DFT results

Task: estimate the r²SCAN result for orthorhombic MnSi2Ta in Cmcm.
Answer: volume per atom 14.3 Å³/atom

Task: estimate the r²SCAN result for orthorhombic InPS2Si in P222.
Answer: volume per atom 25.8 Å³/atom